First-principles data

According to rMS-RPBEl, the Ti-Ta-Mn-Ni compound TiTaMnNi (F-43m, No. 216) has a calculated energy band gap of 0.00 eV.
At the TPSSh level, the sodium lithium tantalum sulfide Na₂LiTaS₄ (P-42m, No. 111) (-1% uniaxial deformation along [100]) shows a calculated energy band gap of 4.02 eV.
At the r2SCAN level, the sodium thallium bromide NaTl₃Br₄ (Cmmm, No. 65) (+3% uniaxial deformation along [010]) shows a calculated energy band gap of 2.46 eV.
According to PBEsol, the titanium carbide Ti₄C₅ (I4/m, No. 87) (lattice parameters set to Ti₄N₅ values) has a calculated energy band gap of 0.00 eV.
According to optB88-vdW, PbHg₂ZnTe₂S₂ (Pmm2, No. 25) (remark: doubtful: the gap is so narrow that the bands may be crossed or inverted) has a calculated energy band gap of 0.14 eV.
According to LDA (VWN), the yttrium aluminum silicide Y₂AlSi₂ (Immm, No. 71) (+1% biaxial (001) strain at constant perpendicular cell length) has a calculated energy band gap of 0.00 eV.
According to HSE06, Ru2PtCuAl2 (C2) has a calculated energy band gap of 0.00 eV.
According to PBE0-1/3, BiAsTe₃ (P2₁/m, No. 11) (remark: doubtful: the k-mesh, or the interpolation on it, may be too coarse) has a calculated energy band gap of 1.58 eV.
According to HSE06, the Ir-Cu-Mg-Zn compound Ir₆Cu₃MgZn₂ (Cmm2, No. 35) has a calculated energy band gap of 0.00 eV.
At the r2SCAN level, ordered In₀.₅Al₀.₅P₀.₂₅Sb₀.₇₅ (R3m, No. 160) (lattice parameters set to In₂Ga₂PSb₃ values) (remark: doubtful: the gap is so narrow that the bands may be crossed or inverted) shows a calculated energy band gap of 0.08 eV.
At the PBEsol level, the Ca-Ti-Pt compound CaTi₂Pt₃ (P4/mmm, No. 123) shows a calculated energy band gap of 0.00 eV.
According to PBEsol, ZrAuZn (Amm2) has a calculated energy band gap of 0.00 eV.
According to r2SCAN, ordered GaP₀.₂₅As₀.₂₅Sb₀.₅ (Pmm2, No. 25) (lattice parameters set to In₄PAsSb₂ values) has a calculated energy band gap of 0.00 eV.
At the r2SCAN level, delafossite YCuO₂ (R-3m, No. 166) shows a calculated energy band gap of 2.92 eV. When YCuO2 (phase not stated) is measured, the optical gap is 3.5 eV.
At the HSE06+D3(BJ) level, NSe (C2/c) shows a calculated energy band gap of 2.91 eV.
According to r2SCAN, Cu₂SiTe₃ (Imm2, No. 44) has a calculated energy band gap of 0.00 eV.